First-principles data

DFT (PBEsol) gives $\mathrm{Pt_{Li}}$ in orthorhombic Li$_{2}$MnBr$_{4}$ (space group Cmmm, no. 65) (1 in every 8 substituted) a net spin magnetization integrated over the cell of 21 Bohr magnetons and a maximum spin magnetic moment on a single atom of 4.473 Bohr magnetons.

DFT (PBEsol) gives a (110)-oriented surface of tetragonal WFe$_{2}$Al (space group P4/mmm, no. 123) (t$_{film}$ = 16.1 Å) an electronic density of states near the Fermi level (within about 0.2 eV) of 0.722 states/eV per atom.